| crystal | symmetry | system | method | remark | result | experiment |
|---|---|---|---|---|---|---|
| tetragonal antiperovskite Li2HOCl | - | V(H)[0], 40-atom cell | vdW-DF2 | - | total spin moment ms of the cell 1 μB; largest single-site spin moment (m_max) 0.833 μB | - |
| (001)-oriented Sc2S3 surface | Fddd | 10.9 Å film | PBEsol | - | calculated band gap 1.32 eV | bulk Sc2S3 (Fddd): band gap 2.8 eV |
| (110)-oriented Ta5Mo4Co surface | P4/mmm | 4.5 Å film | MACE-MPA-0 (machine-learned potential) | - | surface energy σ 2.45 J m⁻² | - |
| Pd3Cu13 | Amm2 | B(i)[0], 32-atom cell | optB88-vdW | - | density of states N(E) averaged over approximately EF ± 0.4 eV 0.284 states/eV per atom | - |
| (100)-oriented ZrRuAl surface | Cmcm | 8.2 Å film | HSE06 | doubtful: it includes the strain energy of another functional's geometry | surface energy σ 2.10 J m⁻² | - |
| (11-20)-oriented CaPtGa surface | P-6m2 | 8.6 Å film | r2SCAN | - | density of states N(E) averaged over approximately EF ± 0.2 eV 0.531 states/eV per atom | - |
| BeCdHg2Te4 | I-4 | - | r2SCAN | - | electron band mass 0.07 m_0 | - |
| ordered CdS0.5Se0.5 | I41/amd | V(Cd)[0], 32-atom cell, from the pure elements | PBEsol | - | defect formation energy 2.27 eV | - |
| Hf4S2Se5Te | P3m1 | neutral S vacancy (site 1 of 2), 48-atom cell, from the pure elements | rVV10 | - | defect formation energy 4.50 eV | - |
| MnFe3PtNi3 | Imm2 | - | HSE06 | - | density of states N(E) averaged over approximately EF ± 0.2 eV 0.317 states/eV per atom; spin polarization around the Fermi energy -34.42 %; largest single-site spin moment (m_max) 3.977 μB | - |
| (001)-oriented Pd2Al surface | Pnma | 7.8 Å film | HSE03 | - | work function 4.44 eV | - |
| (100)-oriented In3GaAl2N6 surface | C2 | 9.9 Å film | r2SCAN | - | surface energy σ 1.90 J m⁻² | - |
| (11-20)-oriented ordered AlAs0.4Sb0.6 surface | R3m | 6.3 Å film | HISS | - | IP 5.67 eV | - |
| MgZr3N | Pm-3m | Hf(Zr), 1 in 24 | PBEsol | - | density of states N(E) averaged over approximately EF ± 0.4 eV 0.544 states/eV per atom | - |
| Y5TeSe5 | P-1 | Kr(i)[0], 33-atom cell, from the pure elements | r2SCAN | - | defect formation energy 2.36 eV | - |
| Nb10Si7 | P-31m | Zn(Si) (6-fold site), 1 in 14 | PBEsol | - | density of states N(E) averaged over approximately EF ± 0.4 eV 0.507 states/eV per atom | - |